DFT results

With RPBE//rev-vdW-DF2, we obtain for the reaction NH2NH* → NHNH* + H* on Cu(111) an activation barrier relative to the adsorbed reactant of 1.47 eV.
With harmonic transition-state theory on r²SCAN+rVV10//rev-vdW-DF2, we obtain for the reaction CH3CH2CH2C* → CH3CH2CHC* + H* on Si-terminated ZrSi2(021) (axes c < a < b) (remark: the same calculation in rev-vdW-DF2 missed its lab check on barriers) a base-10 logarithm of the forward reaction rate constant in s⁻¹ at 200 °C of 4.6, a base-10 logarithm of the forward reaction rate constant in s⁻¹ at 300 °C of 6.0, a base-10 logarithm of the forward reaction rate constant in s⁻¹ at 400 °C of 7.0 and a log10 of the reverse rate coefficient in s⁻¹ per surface site at 300 °C, for unit coverages of the reacting species of 6.4.
With r²SCAN+rVV10//rev-vdW-DF2, we obtain for N/Ti-terminated TiN(100) with adsorbed CH3NH (remark: the same calculation in rev-vdW-DF2 missed its lab check) a formation energy E_f with respect to gaseous CH4, NH3 and H2 of 0.50 eV.
With DFT (r2SCAN), we obtain for hafnium-site tin in monoclinic HfO2 (P2_1/c) (net spin moment: 0 μB for charge 0, 1 μB for charge -1) (remark: one charge is never the lowest (negative U); the host also self-traps holes; such values missed their lab check) a PL FWHM (0 K, hole capture, initial charge -1) of 0.61 eV.
With ωB97M-V/SMD//B3LYP-D4 with no outer waters, we obtain for aqueous C10H18N2O8²⁺ (singlet, protonated at amine N ×2 and carboxyl O ×4; ligand, in any protonation state: ethylenediaminetetraacetate) an IAO charge on the most negative donor atom of -0.57 e and a q_IAO(most positive H) of 0.444 e.
With scalar-relativistic CCSD(T), we obtain for the B + Lu system (two neutral atoms in free space) (energy: CM frame, scattering: classical, potential: repulsive part, state: lowest found) (remark: not checked against measurements) a transport cross-section σtr at E = 100 eV of 2.48 Å², a transport cross-section σtr at E = 300 eV of 1.44 Å², a transport cross-section σtr at E = 1000 eV of 0.691 Å² and a transport cross-section σtr at E = 3000 eV of 0.315 Å².
With hybrid DFT (HSE06), we obtain for titanium-site germanium in anatase TiO2 (I4_1/amd) (charge +1, spin 1/2, about Cs symmetry, nucleus: Ge with 6 O at 1.83 to 1.97 Å, part of the defect, 1.97 Å from the atom with the most spin) a germanium-73 quadrupole coupling constant (QCC) of 14.5 MHz, a quadrupolar asymmetry parameter ηQ of 0.88, a spin density integrated over the atom's Voronoi cell of -0.008 electrons, a PAW-sphere s spin population of the atom of -0.003 electrons, a PAW-sphere p spin population of the atom of -0.007 electrons and a Nd↑ − Nd↓ in the atom's PAW sphere of -0.002 electrons.
Calculations on one Ar atom on free-standing monolayer h-BN with a four-atom hole (one N and its three neighbours) whose 6 rim atoms each carry one H (at the transition state for permeation) with r²SCAN+rVV10 yield an out-of-plane distance from the sheet's midplane of 0.15 Å, a lateral distance d_lat to the centre of the defect of 0.14 Å, an AIM atomic charge q(Ar) of -0.01 e, a nearest-neighbor distance from guest Ar to sheet H of 2.16 Å, a nearest-neighbor distance from guest Ar to sheet N of 2.77 Å and an aperture widening (avg. in-plane shift of nearest atoms away from guest) of 0.12 Å.
Calculations on InMe3 adsorbed on bare Si(100), with buckled dimers (p(2×2)) (coverage 0.85 per nm², intact) with r²SCAN+rVV10 (remark: at best metastable, as a reacted form is lower in r2SCAN+rVV10) yield a net charge of the adsorbed species by Bader partitioning of -0.17 e and a VL shift upon adsorption of 0.33 eV.
With r²SCAN-D4//ωB97X-D3(BJ), we obtain for the gas-phase ion-pair formation e⁻ + tBuF → CH3CFCH3⁺ + CH3⁻ + e⁻ (parent molecule: tert-butyl fluoride) (remark: not checked against measurements) a thermodynamic energy threshold E_thr at 0 K of 10.67 eV.
With r²SCAN+rVV10, we obtain for single Co atom on Se-deficient freestanding monolayer 1T-HfSe2, with a closest pair of Se atoms removed from the top and bottom surfaces (relaxed adsorption geometry) (remark: the spin state depends on the k-mesh) a Hirshfeld spin population of Co, N↑ − N↓ of 0.64 μB and a total magnetic moment of 1 μB.
With transition-state theory on rev-vdW-DF2//r²SCAN+rVV10, we obtain for the reaction NH2* → NH* + H* (decomposition of an adsorbed fragment; the group's H moves to a surface C atom that is two bonds from its site) at two neighbouring top atoms (C-NH2 and bare C) on otherwise H-covered 4H-SiC(000-1) (0.98 nm² cell) (remark: r2SCAN+rVV10 missed its lab check on barriers) a log10 of the rate constant in s⁻¹ at 1100 °C of 9.7, a log10 of the rate constant in s⁻¹ at 1350 °C of 10.2 and a log10 of the rate constant in s⁻¹ at 1600 °C of 10.6.
With RPBE-D3//r²SCAN+rVV10, we obtain for atomic Cl adsorbed on Ge(111), with one Cl on each top Ge atom (adsorbate loading of 0.80 per nm²) (remark: not checked against measurements; a self-trapped state could be lower; the gap nearly closes, so it's sensitive to the cell and method; a bond of the surface opens) an adsorption energy (negative if bound) of -1.07 eV and an adsorption energy with respect to 1/2 Cl2(g) of 0.23 eV.
Calculations on an N atom (in C8H26N4Zr; bonded to H, 2 C and Zr) of reacted Zr(NMe2)4 (turned into C8H26N4Zr (with H2 from the slab, on O)) on α-cristobalite SiO2(101) with 4.9 single silanols per nm² (coverage 0.61 per nm²) with HSE06 ΔSCF on r²SCAN+rVV10 geometries (remark: its lab check passed, but had no case like this; other products may be lower) yield a binding energy Eb of the nitrogen 1s level with respect to the vacuum level of the surface without adsorbates (calibrated to one measured line) of 405.79 eV.
With r²SCAN-D4//ωB97X-D3(BJ), we obtain for gaseous ReI (name: rhenium monoiodide) (remark: not checked against measurements; a ground state's spin is unsure) an IP_vert of 7.60 eV, an IE_ad of 7.45 eV and an adiabatic electron affinity EA_ad of 1.66 eV.
With scalar-relativistic r²SCAN, we obtain for the Ga + Tl system (two neutral atoms in free space) (classical trajectories on the repulsive branch of the lowest potential curve found, Tl impinging on stationary Ga, laboratory impact energy) (remark: not checked against measurements) a nuclear stopping cross section at 393 eV of 720 eV Å², a nuclear stopping cross section at 1179 eV of 1410 eV Å², a nuclear stopping cross section at 3931 eV of 2640 eV Å² and a nuclear stopping cross section at 11794 eV of 4390 eV Å².